At the HSE06@PBE level, an atomically thin sheet of MoS4W (+1.6% uniaxial strain along a shortest lattice vector) shows a computed direct band gap of 2.320 eV.